antipolar orthorhombic (Pbca) HfO2 with N on 3.12% of the anion sites and F on 3.12% of the anion sites, Hf32O60N2F2 periodic cell, no epitaxial constraint, relaxed lattice by HSE06 on r²SCAN+rVV10 geometries (remark: not checked against measurements) → highest occupied level relative to that of the polar Pca2_1 phase, aligned at the anions 0.07 eV, conduction band minimum relative to that of the polar Pca21 phase (aligned at the anions) -0.19 eV
(La,Si):HfO2, tetragonal P42/nmc, 12.5% La plus 6.25% Si cation-site substitution with compensating vacancies on 3.12% of O sites, unstressed, disorder represented by a single Hf26La4Si2O62 quasirandom cell by HSE06 on r²SCAN+rVV10 geometries (remark: not checked against measurements; the tetragonal cell is distorted, and is tetragonal only on average) → highest occupied level relative to that of the polar Pca2_1 phase, aligned at the anions 0.01 eV, conduction band minimum relative to that of the polar Pca21 phase (aligned at the anions) -0.02 eV
ZrO2 in the monoclinic P21/c phase, Sc substituting on 3.12% of cation sites and Cl on 1.56% of anion sites, unstressed, disorder represented by a single Zr31ScO63Cl quasirandom cell by HSE06 on r²SCAN+rVV10 geometries (remark: not checked against measurements) → highest occupied level relative to that of the polar Pca2_1 phase, aligned at the anions -0.06 eV, conduction band minimum relative to that of the polar Pca21 phase (aligned at the anions) -0.20 eV
antipolar o-HfO2 (Pbca) with 6.25% of cation sites occupied by Ca and 6.25% by W, unstressed, disorder represented by a single Hf28Ca2W2O64 quasirandom cell by HSE06 on r²SCAN+rVV10 geometries (remark: not checked against measurements) → highest occupied level relative to that of the polar Pca2_1 phase, aligned at the anions -0.04 eV, conduction band minimum relative to that of the polar Pca21 phase (aligned at the anions) -0.10 eV
antipolar orthorhombic (Pbca) HfO2 with Si on 6.25% of the cation sites and Ce on 6.25% of the cation sites, stress-free, one quasi-random Hf28Si2Ce2O64 cell by HSE06 on r²SCAN+rVV10 geometries (remark: not checked against measurements) → highest occupied level relative to that of the polar Pca2_1 phase, aligned at the anions 0.27 eV, conduction band minimum relative to that of the polar Pca21 phase (aligned at the anions) -0.08 eV
monoclinic (P21/c) HfO2 with La on 3.12% of the cation sites and P on 3.12% of the cation sites, stress-free, one quasi-random Hf30LaPO64 cell by HSE06 on r²SCAN+rVV10 geometries (remark: not checked against measurements) → highest occupied level relative to that of the polar Pca2_1 phase, aligned at the anions -0.08 eV, conduction band minimum relative to that of the polar Pca21 phase (aligned at the anions) 0.00 eV
antipolar o-Hf0.5Zr0.5O2 (Pbca) with 9.38% of cation sites occupied by Sc and 9.38% by P, unstressed, disorder represented by a single Hf13Zr13Sc3P3O64 quasirandom cell by HSE06 on r²SCAN+rVV10 geometries (remark: not checked against measurements) → highest occupied level relative to that of the polar Pca2_1 phase, aligned at the anions 0.09 eV, conduction band minimum relative to that of the polar Pca21 phase (aligned at the anions) -0.18 eV
antipolar o-Hf0.5Zr0.5O2 (Pbca) with 3.12% of cation sites occupied by La and 3.12% by P, unstressed, disorder represented by a single Hf15Zr15LaPO64 quasirandom cell by HSE06 on r²SCAN+rVV10 geometries (remark: not checked against measurements) → highest occupied level relative to that of the polar Pca2_1 phase, aligned at the anions 0.07 eV, conduction band minimum relative to that of the polar Pca21 phase (aligned at the anions) -0.05 eV
tetragonal (P42/nmc) HfO2 with Si on 6.25% of the cation sites and Ti on 6.25% of the cation sites, stress-free, one quasi-random Hf28Si2Ti2O64 cell by HSE06 on r²SCAN+rVV10 geometries (remark: not checked against measurements; the polar phase is strongly distorted; the tetragonal cell is distorted, and is tetragonal only on average) → highest occupied level relative to that of the polar Pca2_1 phase, aligned at the anions -0.13 eV, conduction band minimum relative to that of the polar Pca21 phase (aligned at the anions) -0.23 eV
tetragonal (P42/nmc) ZrO2 with Zn on 6.25% of the cation sites and Mo on 6.25% of the cation sites, stress-free, one quasi-random Zr28Zn2Mo2O64 cell by HSE06 on r²SCAN+rVV10 geometries (remark: not checked against measurements; the tetragonal cell is distorted, and is tetragonal only on average) → highest occupied level relative to that of the polar Pca2_1 phase, aligned at the anions 0.03 eV, conduction band minimum relative to that of the polar Pca21 phase (aligned at the anions) 0.22 eV
Mg-W co-doped Pbcn HfO2 (3.12 cat.% Mg, 3.12 cat.% W), unstressed, disorder represented by a single Hf30MgWO64 quasirandom cell by HSE06 on r²SCAN+rVV10 geometries (remark: not checked against measurements) → highest occupied level relative to that of the polar Pca2_1 phase, aligned at the anions -0.33 eV, conduction band minimum relative to that of the polar Pca21 phase (aligned at the anions) 0.27 eV
antipolar orthorhombic (Pbca) Hf0.5Zr0.5O2 with Ge on 6.25% of the cation sites and Ti on 6.25% of the cation sites, stress-free, one quasi-random Hf14Zr14Ge2Ti2O64 cell by HSE06 on r²SCAN+rVV10 geometries (remark: not checked against measurements) → highest occupied level relative to that of the polar Pca2_1 phase, aligned at the anions 0.12 eV, conduction band minimum relative to that of the polar Pca21 phase (aligned at the anions) -0.10 eV